formula  space group  functional  unit-cell edge length a [angstrom]  lattice constant c [angstrom]  ρ [g cm⁻³]  mean nearest-neighbour (NN) spacing [angstrom]
CdIn4Sb4S  R3m  r2SCAN meta-GGA  4.573  55.36  5.420  2.743